First-principles data

r2SCAN gives an O atom (bonded to 1 In, 1 Ga and 1 Zn; 2.68 Å from the defect) at an O vacancy (charge +2; the missing O was bonded to 1 In and 2 Ga; nearest metals In at 2.0 Å, Ga at 2.7 Å, Ga at 3.0 Å, Ga at 3.2 Å and Ga at 3.7 Å) in amorphous InGaZnO4 of low density (4.75 g/cm³) (remark: such values missed their lab check; a learned potential made the glass; includes a lasting rearrangement of the glass) a C_Q(¹⁷O) of 3.71 MHz and a quadrupolar asymmetry of 0.57.